r2SCAN gives TaVGa [Imma] (+1% biaxial strain in the (100) plane, other dimensions held) a mean nearest-neighbor separation of 2.650 Å, a minimum distance from V to its nearest neighbors of 2.472 Å and a maximum distance from V to its first-shell neighbors of 2.551 Å.